First-principles data

| Formula | Space group | Case | Functional | Adsorption energy ΔE_ads of CO calculated with the BEEF-vdW functional [eV] |
|---|---|---|---|---|
| Sc2Zr3Ge4 | Pnma | (010) surface, slab: large | BEEF-vdW, on RPBE's structures | -1.57 |
| hexagonal titanium diboride | - | (101̄0) face, slab: large | BEEF-vdW, on RPBE's structures | -1.60 |
| Cu1 Li6 Pt2 | P6/mmm, No. 191 | (101̄0) face, slab: large | BEEF-vdW, on RPBE's structures | -1.55 |
| AlB2-type niobium diboride | P6/mmm, No. 191 | (0001) face, slab: large | BEEF-vdW, on RPBE's structures | -2.22 |
| Fe2P-type Pt₂Ge | - | (112̄1) face | BEEF-vdW, on RPBE's structures | -1.48 |
| B2 Co1 Mo2 | Immm, No. 71 | (112) face | BEEF-vdW, on RPBE's structures | -1.66 |
| HfZrSb | I4/mmm | (001) surface, slab: large | BEEF-vdW, on RPBE's structures | -1.07 |